Calculated properties

Q: What does RPA@PBEsol//r2SCAN+rVV10 give for the reaction H(surface) + HI(g) → I(surface) + H2(g) on Ge(111), with one H on each top Ge atom, after replacing 4.8 H per nm² by I (1.25 nm² cell) (remark: r2SCAN+rVV10 missed its lab check on metals)?
A: The average reaction energy from zero to this coverage is -0.98 eV.

Task: estimate the r2SCAN+rVV10 result for the reaction 1/2 Cl2(g) → Cl(surface) on Si(111)-Cl surface with 6.9 nm⁻² of additional adsorbed Cl on top of one Cl per top Si atom (A = 1.15 nm² per surface cell) (remark: this method missed its lab check on metals; a rebuilt layer, which a real surface needn't reach).
Answer: average reaction energy from zero to this coverage -1.26 eV and mean energy change of the reaction on going from 5.2 nm⁻² to this coverage -1.59 eV

Q: What does HSE06//r2SCAN+rVV10 give for the reaction O(surface) + Cl2(g) → 2 Cl(surface) + 1/2 O2(g) on initially clean wurtzite ZnO (10-10) with 1.5 O per nm² replaced by Cl at 2 Cl per O (A = 1.34 nm² per surface cell) (remark: not checked against measurements)?
A: The average reaction energy from zero to this coverage is -1.59 eV.

Task: estimate the rev-vdW-DF2//r2SCAN+rVV10 result for the reaction H2O(g) → O(surface) + H2(g) on clean NiAl(110) surface after uptake of 4.3 O atoms/nm² (A = 0.92 nm² per surface cell) (remark: r2SCAN+rVV10 missed its lab check).
Answer: average reaction energy from zero to this coverage -1.10 eV